First-principles data

With PBEsol+DMFT, we obtain for a slab cut parallel to the (100) plane of CsVS3 (cesium vanadium sulfide) (around 10 Å in thickness, indices relative to the ordered structure's axes, outermost S exchanged for Se) a largest long-lived d-shell local moment in the paramagnetic state of 0.602 Bohr magnetons and a largest instantaneous d-electron local moment of 1.843 Bohr magnetons. Calculations on a neutral O interstitial in NiCu3 (C2/m) (32-atom cell) with PBEsol+DMFT yield a largest long-lived d-shell local moment in the paramagnetic state of 0.278 Bohr magnetons and a largest instantaneous d-electron local moment of 1.002 Bohr magnetons. Calculations on VHf2Si2Ge (Cmmm) with PBEsol+DMFT yield a largest long-lived d-shell local moment in the paramagnetic state of 0.547 Bohr magnetons, a largest instantaneous d-electron local moment of 1.901 Bohr magnetons and an effective mass enhancement of 1.253. With PBEsol+DMFT, we obtain for substitutional zirconium on the niobium site in intermetallic Nb2Mn3Al (P63/mmc) (1/12 substitution) a largest long-lived d-shell local moment in the paramagnetic state of 0.898 Bohr magnetons and a largest instantaneous d-electron local moment of 2.186 Bohr magnetons. Calculations on the (110) intermetallic ScZrRuCo surface (P4mm) (film thickness 6.7 Å) with PBEsol+DMFT yield a largest long-lived d-shell local moment in the paramagnetic state of 0.308 Bohr magnetons, a largest instantaneous d-electron local moment of 1.463 Bohr magnetons and an effective mass enhancement of 1.235. Calculations on Si substituting for Fe in L12 Fe3Pt (Pm-3m) (1 in 24) with PBEsol+DMFT yield a largest long-lived d-shell local moment in the paramagnetic state of 2.085 Bohr magnetons and a largest instantaneous d-electron local moment of 2.535 Bohr magnetons. With PBEsol+DMFT, we obtain for FeCoAl2 (Fm-3m) a largest long-lived d-shell local moment in the paramagnetic state of 0.332 Bohr magnetons, a largest instantaneous d-electron local moment of 1.630 Bohr magnetons and an effective mass enhancement of 1.431. With PBEsol+DMFT, we obtain for NbCo2Pt (P4/mmm) a largest long-lived d-shell local moment in the paramagnetic state of 0.298 Bohr magnetons and a largest instantaneous d-electron local moment of 1.725 Bohr magnetons. Calculations on the (100) iron monoboride surface (Cmcm) (film thickness 8.5 Å) with PBEsol+DMFT yield a largest long-lived d-shell local moment in the paramagnetic state of 1.667 Bohr magnetons and a largest instantaneous d-electron local moment of 2.238 Bohr magnetons. With PBEsol+DMFT, we obtain for a neutral Tl vacancy in Tl2Fe3S4 (C2/m) (36-atom cell) a largest long-lived d-shell local moment in the paramagnetic state of 2.706 Bohr magnetons and a largest instantaneous d-electron local moment of 2.919 Bohr magnetons. Calculations on substitutional cadmium on the titanium site in corundum-type titanium(III) oxide (1/16 substitution) with PBEsol+DMFT yield a largest long-lived d-shell local moment in the paramagnetic state of 0.483 Bohr magnetons and a largest instantaneous d-electron local moment of 1.415 Bohr magnetons. Calculations on Fe2CoGe (iron cobalt germanide) (F-43m) with PBEsol+DMFT yield a largest long-lived d-shell local moment in the paramagnetic state of 2.490 Bohr magnetons and a largest instantaneous d-electron local moment of 2.707 Bohr magnetons.